Simulation summary

DFT-PBE predicts that the (110) surface of B2 TiRu (space group Pm-3m) (12.9 Å film) has a work function of 4.56 eV.
DFT-PBEsol predicts that the (010) surface of LaLuO3 (space group P21/m) (7.5 Å film) (remark: doubtful: it includes the strain energy of another functional's geometry) has a surface energy of 1.10 J/m2.
PBE+D3(BJ) gives In$_{3}$GaSe$_{2}$S$_{2}$ (space group Pm, No. 6) a calculated widest gap near the Fermi level of 1.472 eV and a calculated gap between filled and empty levels of 1.472 eV.
DFT-PBE predicts that FeNiB$_{2}$ (space group Pmn2$_{1}$, No. 31) has a volume of 7.9 Å³/atom.
MACE-MPA-0 (machine-learned potential) predicts that the InGaPSb(11$\bar{2}$0) surface (space group R3m, No. 160) (d$_{slab}$ = 6.4 Å) has a surface energy of 0.31 J/m2.
DFT-PBE predicts that the (110) surface of chalcopyrite MgSiN2 (space group I-42d) (6.5 Å film) has an electron affinity of 2.92 eV.
PET-OMat-S+D3(BJ) (machine-learned potential) predicts that Mg3Zn3Te2Se4 (space group Cm) has a shear modulus (Hill average) of 17.53 GPa, a Young's modulus (Hill average) of 47.06 GPa, a highest zone-centre vibration of the computed cell of 313.5 cm⁻¹, an energy of mixing from MgZnTe2 and MgZnSe2 in the P3m1 structure of 5.880 meV/atom, a Poisson's ratio (Hill average) of 0.342 and a longitudinal speed of sound in a polycrystal of 4.060 km/s.
HSE06@PBE predicts that the point defect N$_\text{i}$[0] in GaAl$_{3}$N$_{4}$ (space group P$\bar{4}$2m, No. 111) (-3% biaxial strain in the (001) plane, 32-atom supercell) has a calculated gap between filled and empty levels of 1.726 eV, a net spin moment of the cell of 1 μB and a largest spin moment on one atom of 0.224 μB.
DFT-PBE gives the (11-20) surface of CdHgSSe (space group R3m) (4.3 Å film) a surface energy of 0.16 J/m2.
DFT-PBE predicts that a neutral Al vacancy (next to 4 As) in Ga3Al2As4Sb (space group Cm) (30-atom cell) (remark: doubtful: the moment doesn't fit the electron count, so bands are partly filled on this k-mesh) has a net spin moment of the cell of 0.555 μB and a largest spin moment on one atom of 0.093 μB.
DFT-PBE gives the (100) surface of LaPd2Sb2 (space group P4/nmm) (7.1 Å film) a work function of 4.08 eV.
DFT (LDA) gives the (100) surface of orthorhombic Cu2GeSe3 (space group Imm2) (10.1 Å film) (remark: doubtful) a density of states within about 0.2 eV of the Fermi level of 0.267 states/eV per atom.
DFT-r2SCAN predicts that Cs$_{3}$RbH$_{4}$ (space group Pm$\bar{3}$m, No. 221) has a hole mass (harmonic mean over directions) of 0.723 m_e, a shear modulus (Hill average) of 6.98 GPa, a Young's modulus (Hill average) of 17.04 GPa, a highest zone-centre vibration of the computed cell of 527.5 cm⁻¹, an energy of mixing from RbH and CsH in the Fm-3m structure of 8.923 meV/atom and a Poisson's ratio (Hill average) of 0.220.
PET-OMAD-S (machine-learned potential) predicts that Al2In6Sb7As (space group Cm) has a formation energy of -0.10 eV/atom.
DFT (LDA) gives the point defect Pb$_\text{Ba}$ in orthorhombic BaTiO$_{3}$ (sublattice concentration 1/8) a lattice constant a of 3.919 Å, a lattice constant b of 5.581 Å, a lattice constant c of 5.596 Å, a mean distance from the doped site to its 12 nearest neighbours of 2.788 Å and a change in volume per atom of -0.254 %.
r²SCAN+rVV10 predicts that the point defect O$_\text{i}$[0] in In$_{3}$Ga$_{2}$AlAs$_{6}$ (space group Cm, No. 8) (36-atom host supercell, chemical potentials taken from the elemental phases) (remark: doubtful: it includes the strain energy of another functional's geometry) has a formation energy of -1.99 eV.
rev-vdW-DF2 predicts that a two-dimensional (2D) nanosheet of Sn$_{2}$SSe (space group Amm2, No. 38) (1-layer) (remark: doubtful) has an ionization energy of 4.51 eV.
DFT-PBE gives the point defect Vac$_\text{Ti}$[0] in TiNbAlC (space group P$\bar{3}$m1, No. 164) (32-atom host supercell, chemical potentials taken from the elemental phases) a formation energy of 5.66 eV.
DFT-PBE predicts that the VFeCoSi(110) surface (space group F$\bar{4}$3m, No. 216) (d$_{slab}$ = 8.0 Å) (remark: doubtful) has a surface energy of 2.16 J/m2.
Experimentally, TaN (phase not stated) has a formation enthalpy of -58.2 kcal/mol (298 K). PET-OMAD-S (machine-learned potential) predicts that WC-type TaN has a formation energy of -1.36 eV/atom.
r²SCAN+rVV10 predicts that the (110) surface of Cd2SSe (space group P4/mmm) (8.3 Å film) (remark: doubtful: it includes the strain energy of another functional's geometry) has a surface energy of 0.50 J/m2.
PBE+D3(BJ) predicts that a sheet of HfSnS2Se2 (space group Pm) (1 layer) has a mean distance to the nearest neighbour of 2.579 Å, a height between the outermost atoms of 3.117 Å, a lattice constant a of 3.663 Å and a lattice constant b of 6.547 Å.
DFT (LDA) predicts that Cd2Al4S7O (space group R3m) (remark: doubtful: it includes the strain energy of another functional's geometry) has a formation energy of -1.24 eV/atom.
EAM (force field) predicts that the FePtNi(100) surface (space group Imm2, No. 44) (d$_{slab}$ = 4.0 Å) has a surface energy of 2.68 J/m2.
PBEsol+D3(BJ) gives Sn substituting for Al (site 3 of 4) in Al4TeSeS2 (space group P3m1) (1 in 16) (remark: doubtful: it includes the strain energy of another functional's geometry) a substitution energy of 0.73 eV.
DFT (LDA) predicts that the (11$\bar{2}$0) surface of millerite (NiS) (space group R3m, No. 160) (d$_{slab}$ = 14.1 Å) has a density of states within about 0.2 eV of the Fermi level of 0.411 states/eV per atom.
EAM (force field) gives the Cu$_{2}$Al$_{3}$(0001) surface (space group P$\bar{3}$m1, No. 164) (d$_{slab}$ = 5.0 Å) a surface energy of 0.99 J/m2.
As measured, FeS (P4/nmm) has a = 3.675, c = 5.03 Å (mackinawite) and a density of 4.3 g/cm³ (mackinawite, natural mineral, minor Ni, calculated from X-ray cell). rev-vdW-DF2 predicts that FeS (space group P4/nmm) has a lattice constant a of 3.571 Å, a lattice constant c of 4.973 Å, a density of 4.603 g/cm³, a mean distance to the nearest neighbour of 2.165 Å and a mean spacing of the layers of 4.973 Å.
DFT (LDA) predicts that the ZnSiN$_{2}$(11$\bar{2}$0) surface (space group R3m, No. 160) (d$_{slab}$ = 9.1 Å) has an electron affinity of 4.42 eV.
DFT-PBE predicts that a two-dimensional (2D) nanosheet of TiCl$_{3}$ has a lattice constant a of 6.090 Å and a height between the outermost atoms of 2.814 Å.
DFT-PBEsol gives Sr$_{3}$ZrSn$_{2}$O$_{9}$ (space group Cmmm, No. 65) a formation energy of -2.67 eV/atom.
DFT-r2SCAN gives the AlTaCSi(11$\bar{2}$0) surface (space group R3m, No. 160) (d$_{slab}$ = 9.1 Å) a work function of 4.10 eV.